Na3InF6 (sodium hexafluoroindate) (#225); AM05; CBM effective mass 0.57 m0
GeSi15 (#38), biaxially strained by +1% in the (010) plane; DFT-PBEsol (remark: doubtful); CBM effective mass 0.44 m0